Simulation summary

the gas-phase reaction Al(N(CH3)2)2(hfac) → AlH(N(CH3)2)(hfac) + CH3NCH2, hfac: hexafluoroacetylacetonate | RPBE//PBE0-D3(BJ) (remark: the same calculation in ωB97M-V missed its lab check on main-group barriers) | activation enthalpy at 298 K (one step) 209.6 kJ/mol
hcp Ru(0001) with one adsorbed Cl atom per cell, 101 Å² surface cell | r²SCAN | mean Ru-Cl bond length between added atoms and the substrate 2.48 Å
V_O with added S near the a-Al2O3/a-InGaZnO4 interface, 5.1 Å into the amorphous Al2O3 from interface 1 | TASK (remark: one site in one model; the same calculation in HSE06 missed its lab check) | transition level above valence band of amorphous InGaZnO4 (+2/0) 0.76 eV
SiF2CH3* fragmentation step giving CH3* + SiF2* on a NiSi(111) slab with an Ni/Si mixed termination | harmonic transition-state theory on r2SCAN+rVV10//rev-vdW-DF2 (remark: the same calculation in rev-vdW-DF2 missed its lab check on barriers; a stray imaginary mode, so a lower structure may lie near) | log10 of the forward rate constant in s⁻¹ (200 °C) 4.2 | log10 of the forward rate constant in s⁻¹ (300 °C) 5.7 | log10 of the forward rate constant in s⁻¹ (400 °C) 6.7 | log10 of the backward rate constant in s⁻¹ (300 °C, per site at unit coverages) 1.5
YAuGe (P63mc), r2SCAN structure | LAK | product ρλ of resistivity and mean free path (constant mean free path, along a) 117 ×10⁻¹⁶ Ω m² | product ρλ of resistivity and mean free path (constant mean free path, along c) 330 ×10⁻¹⁶ Ω m² | product ρλ of resistivity and mean free path (constant mean free path, from the conductivity's mean over directions) 149 ×10⁻¹⁶ Ω m²
a-InGaZnO4 at a low density of 4.75 g/cm³, Zn atom (bonded to 4 O; 3.00 Å from the defect) at an O vacancy holding one H (charge -1; as H on metal; the missing O was bonded to 3 In; nearest metals In at 1.6 Å, In at 1.9 Å, In at 2.1 Å, Zn at 3.0 Å and Zn at 3.3 Å) | r²SCAN (remark: such values missed their lab check; a learned potential made the glass; it may ionize in a larger cell; metals trap two of the electrons, and in HSE06 such forms are almost never as stable as charge +1) | quadrupole coupling C_Q of ⁶⁷Zn 26.7 MHz | field-gradient asymmetry η 0.39
amorphous SiO2 of ordinary density, built by bond switching, one NH3 molecule, at one cell's lowest site, centred 2.28 Å from the nearest atom of the undisturbed glass, closest contact N to Si 2.03 Å | r2SCAN on r2SCAN+rVV10 geometries (remark: not checked against measurements; the glass is a bond-switching model) | solution energy (from the free gas, negative if bound) -0.63 eV
electron-induced dipolar dissociation of gaseous InF2Cl into F⁻ and InFCl⁺ | B2GP-PLYP-D3(BJ)//ωB97X-D3(BJ) (remark: not checked against measurements) | thermochemical threshold energy at 0 K 9.55 eV